Computed values

Formula  Case  Theory  Remark  IR intensity per cell with the field normal to the surface [km/mol]
α-cristobalite SiO2(101) with 4.9 single silanols per nm²  band of the bend of OH bonded to Si (mixed with the Si-O stretch of OH bonded to Si; motion of the slab's own bonds; 2 modes per cell) at the reacting site before the step O-H* + SiPh(OMe)3 → O-SiPh(OMe)2* + MeOH, 1.6 nm² cell  rev-vdW-DF2  not checked against measurements  21